Computed values

RPBE on r²SCAN geometries predicts that a Ga-for-Ta substitution (Ga_{Ta}) in Ta2C (ditantalum carbide) in No. 164 (remark: not checked against measurements) has a heat of solution of gallium (references: bulk Ga and bulk Ta) of 2.69 eV.

RPBE on r²SCAN geometries gives Y on Zr's site in ZrN in Fm-3m (rich limits set by the pure elements or spontaneous vacancies, ignoring other compounds) (remark: not checked against measurements) a heat of solution of bulk yttrium at the Zr-rich limit of -0.31 eV and a heat of solution of bulk yttrium at the N-rich limit of -2.28 eV.

r2SCAN gives a Ge interstitial defect (Ge_{i}) in Ta4N5 in No. 87 (remark: not checked against measurements) a heat of solution of Ge from bulk germanium of 5.03 eV.

PBE0-D3(BJ) on r²SCAN+rVV10 geometries predicts that one NH3 molecule in amorphous SiOₓ with x = 1.75 (modelled as Si40O70) (at one cell's lowest site, centred 2.4 Å from the nearest atom of the undisturbed glass, closest contact N to Si 2.04 Å) (remark: not checked against measurements; the glass is a bond-switching model) has a gas insertion energy E_ins (w.r.t. the free gas, negative for binding) of -0.69 eV.

DD-PBE0 on r²SCAN geometries predicts that an added Ca atom in a-Al3O3N (defect charge +2, EF at mid-gap, mean over cells (lowest-energy site in each)) (remark: not checked against measurements; a learned potential made the glass; the glass settled further in some cells) has a solution energy with a gas-phase Ca atom as reference of -4.07 eV.

optB86b-vdW on r²SCAN geometries predicts that a Hf-for-Zr substitution (Hf_{Zr}) in ZrB2 (zirconium boride) in No. 191 (Δμi ≤ 0 and vacancy E_f ≥ 0 as the only bounds on the rich limits, no limits from other compounds) (remark: not checked against measurements; may not be converged with the cell's size) has a heat of solution of bulk hafnium at the Zr-rich limit of 0.04 eV and a heat of solution of bulk hafnium at the B-rich limit of -3.12 eV.

PBEsol on r²SCAN geometries predicts that one Y interstitial in carbon-doped oxide (SiCOH) with a methyl-to-Si ratio of 1/3 (defect charge +2, EF at mid-gap, mean over cells (lowest-energy site in each)) (remark: not checked against measurements; the glass is a bond-switching model) has a heat of solution relative to bulk Y of 0.71 eV and a solution energy with a gas-phase Y atom as reference of -3.90 eV.

r2SCAN predicts that a Rh-for-Zr substitution (Rh_{Zr}) in ZrC (zirconium(IV) carbide) in No. 225 (Δμi ≤ 0 and vacancy E_f ≥ 0 as the only bounds on the rich limits, no limits from other compounds) (remark: not checked against measurements) has a heat of solution of bulk rhodium at the Zr-rich limit of 3.63 eV and a heat of solution of bulk rhodium at the C-rich limit of 2.49 eV.

r2SCAN predicts that Cr on Si's site in NbSi2 in P6222 (remark: not checked against measurements) has a heat of solution of chromium (references: bulk Cr and bulk Si) of 1.86 eV.

RPBE on rescaled r²SCAN geometries gives the V_W–N complex in WC (tungsten monocarbide) in No. 187 (N in V_W (5 W, 1 C nearby), displaced host C, solution energy with vacancy formation, N from NH3, H2 released, μ_W = elemental W) (remark: not checked against measurements) a solution energy E_sol excluding zero-point energy of 6.85 eV and a ZPE-corrected solution energy (ZPE from r2SCAN) of 6.45 eV.

PBEsol on rescaled r²SCAN geometries gives the V_Al–I complex in Ni2Al3 in No. 164 (lowest-energy Al site, I coordinated by 5 Ni and 6 Al, vacancy formation energy included, I from HI releasing H2, Al referenced to the pure element) (remark: not checked against measurements) a solution energy E_sol excluding zero-point energy of 2.85 eV and a ZPE-corrected solution energy (ZPE from r2SCAN) of 2.87 eV.

RPBE on r²SCAN geometries predicts that a Rh interstitial defect (Rh_{i}) in TaN (tantalum(III) nitride) in No. 187 (remark: not checked against measurements) has a heat of solution of Rh from bulk rhodium of 10.44 eV.

PBE0-D3(BJ) on r²SCAN+rVV10 geometries predicts that one HF molecule in glassy GeO2 (min.-energy site, 1 cell, d(center–nearest atom) = 2.63 Å in pristine glass, min. contact d(H···O) = 1.72 Å) (remark: not checked against measurements; a learned potential made the glass) has a gas insertion energy E_ins (w.r.t. the free gas, negative for binding) of -0.61 eV.

r2SCAN gives an In-for-Al substitution (In_{Al}) in ScAl in No. 221 (Δμi ≤ 0 and vacancy E_f ≥ 0 as the only bounds on the rich limits, no limits from other compounds) (remark: not checked against measurements) a heat of solution of bulk indium at the Sc-rich limit of -0.88 eV and a heat of solution of bulk indium at the Al-rich limit of 0.11 eV.

optB86b-vdW on r²SCAN geometries gives a Bi-for-N substitution (Bi_{N}) in MoN (molybdenum mononitride) in No. 62 (remark: not checked against measurements; the perfect host can distort, which makes this less sure) a dissolution energy of Bi with bulk Bi and N2 as reference states of 10.80 eV.

RPBE on rescaled r²SCAN geometries predicts that the V_Si–Ar complex in IrSi (iridium monosilicide) in No. 62 (Ar coordinated by 6 Ir and 2 Si, vacancy formation energy included, Ar referenced to Ar gas and removed Si to elemental Si) (remark: not checked against measurements) has a solution energy E_sol excluding zero-point energy of 8.33 eV and a ZPE-corrected solution energy (ZPE from r2SCAN) of 8.37 eV.

r2SCAN gives a Si interstitial defect (Si_{i}) in Ta5N6 in No. 193 (remark: not checked against measurements; the ideal crystal is unstable in this method) a heat of solution of Si from bulk silicon of 3.07 eV.

r²SCAN+rVV10 on rescaled r²SCAN geometries gives the V_Mo–P complex in MoSi2 (moly disilicide) in No. 139 (P neighboring 7 Si and 1 Mo, vacancy creation included, reference states: P2(g) for added P, elemental molybdenum for removed Mo) (remark: not checked against measurements; vacancy energies converge slowly with the cell's size in this crystal) a solution energy E_sol excluding zero-point energy of 4.77 eV and a ZPE-corrected solution energy (ZPE from r2SCAN) of 4.80 eV.

r2SCAN predicts that a Ti-for-Mo substitution (Ti_{Mo}) in Mo3Si (trimolybdenum silicide) in No. 223 (Δμi ≤ 0 and vacancy E_f ≥ 0 as the only bounds on the rich limits, no limits from other compounds) (remark: not checked against measurements) has a heat of solution of bulk titanium at the Mo-rich limit of -0.94 eV and a heat of solution of bulk titanium at the Si-rich limit of -1.38 eV.

r2SCAN predicts that an added Co atom in a-Y2O3 (defect charge -1, EF at mid-gap, mean over cells (lowest-energy site in each)) (remark: not checked against measurements; a learned potential made the glass; charge or spin leaves the guest in some cells; the glass settled further in some cells) has a heat of solution relative to bulk Co of 3.27 eV and a solution energy with a gas-phase Co atom as reference of -1.36 eV.

optB86b-vdW on r²SCAN geometries predicts that Cr on Ti's site in TiSi2 in Cmcm (remark: not checked against measurements) has a heat of solution of chromium (references: bulk Cr and bulk Ti) of 2.04 eV.

r2SCAN gives an added Ti atom in a-HfSiO4 (q = 0, average of the lowest-energy sites of the cells) (remark: not checked against measurements; a learned potential made the glass) a heat of solution relative to bulk Ti of 0.61 eV and a solution energy with a gas-phase Ti atom as reference of -4.03 eV.

r²SCAN+rVV10 on r²SCAN geometries gives an added Rh atom in a-Sc2O3 (defect charge +1, EF at mid-gap, mean over cells (lowest-energy site in each)) (remark: not checked against measurements; a learned potential made the glass; the glass settled further in some cells) a heat of solution relative to bulk Rh of 1.82 eV and a solution energy with a gas-phase Rh atom as reference of -3.97 eV.

r2SCAN predicts that one excess Pt atom in hydrogenated a-SiN at 20 at.% H (defect charge +1, EF at mid-gap, mean over cells (lowest-energy site in each)) (remark: not checked against measurements; the glass is a bond-switching model; the glass settled further in some cells) has a heat of solution relative to bulk Pt of 2.10 eV and a solution energy with a gas-phase Pt atom as reference of -3.57 eV.

optB86b-vdW on r²SCAN geometries gives Li on Ir's site in IrO2 in P42/mnm (rich limits set by the pure elements or spontaneous vacancies, ignoring other compounds) (remark: not checked against measurements) a heat of solution of bulk lithium at the Ir-rich limit of -1.67 eV and a heat of solution of bulk lithium at the O-rich limit of -4.50 eV.

HSE06 on r²SCAN geometries gives an extra Ga atom in amorphous SiO2 with one OH group per six Si (defect charge +2, EF at mid-gap, mean over cells (lowest-energy site in each)) (remark: not checked against measurements; the glass is a bond-switching model) a solution energy with a gas-phase Ga atom as reference of 0.27 eV.

PBEsol on r²SCAN geometries predicts that a Ge-for-Al substitution (Ge_{Al}) in AuAl2 (gold dialuminide) in No. 225 (Δμi ≤ 0 and vacancy E_f ≥ 0 as the only bounds on the rich limits, no limits from other compounds) (remark: not checked against measurements) has a heat of solution of bulk germanium at the Au-rich limit of 0.14 eV and a heat of solution of bulk germanium at the Al-rich limit of 0.82 eV.

r2SCAN gives a Cd-for-N substitution (Cd_{N}) in V2N (divanadium nitride) in No. 162 (most stable of the symmetry-inequivalent sites) (remark: not checked against measurements) a dissolution energy of Cd with bulk Cd and N2 as reference states of 9.60 eV.

r2SCAN gives an Os-for-Si substitution (Os_{Si}) in TaSi2 (tantalum disilicide) in No. 180 (Δμi ≤ 0 and vacancy E_f ≥ 0 as the only bounds on the rich limits, no limits from other compounds) (remark: not checked against measurements) a heat of solution of bulk osmium at the Ta-rich limit of 1.30 eV and a heat of solution of bulk osmium at the Si-rich limit of 1.99 eV.

DD-PBE0 on r²SCAN geometries predicts that Ge_i in a-Si:H ([H] = 10 at.%) (defect charge +2, EF at mid-gap, mean over cells (lowest-energy site in each)) (remark: not checked against measurements; a learned potential made the glass; charge or spin leaves the guest in some cells; an electronic state is unsure) has a solution energy with a gas-phase Ge atom as reference of -3.06 eV.

RPBE on r²SCAN geometries gives Nb on Ti's site in TiAl3 in I4/mmm (rich limits set by the pure elements or spontaneous vacancies, ignoring other compounds) (remark: not checked against measurements) a heat of solution of bulk niobium at the Ti-rich limit of -0.13 eV and a heat of solution of bulk niobium at the Al-rich limit of -1.68 eV.

rev-vdW-DF2 on r²SCAN+rVV10 geometries predicts that one H2O molecule in glassy MgSiO3 (min.-energy site, 1 cell, d(center–nearest atom) = 2.22 Å in pristine glass, min. contact d(H···O) = 1.68 Å) (remark: not checked against measurements; a learned potential made the glass; for the intact gas, which may also react with the glass) has a gas insertion energy E_ins (w.r.t. the free gas, negative for binding) of -1.20 eV.